Q: What does LAK on r²SCAN geometries give for a Zn atom (bonded to 4 O; 3.73 Å from the defect) at interstitial H (charge -1; as a hydroxyl; nearest metals Ga at 2.5 Å, In at 2.6 Å, Zn at 2.8 Å, In at 3.0 Å and In at 3.1 Å) in amorphous InGaZnO4 of low density (5.24 g/cm³) (remark: such values missed their lab check; a learned potential made the glass; metals trap two of the electrons, and in HSE06 such forms are almost never as stable as charge +1)?
A: The quadrupole coupling C_Q of ⁶⁷Zn is 20.8 MHz.